Simulation summary

Formula & Space group & Theory & Zero-frequency dielectric constant ε(0) given to AMSET & ħω_po [meV] \\
\hline
YScSe3 & Cmcm & phonons at Γ and the response to a field (r²SCAN+rVV10) & 21.0 & 30 \\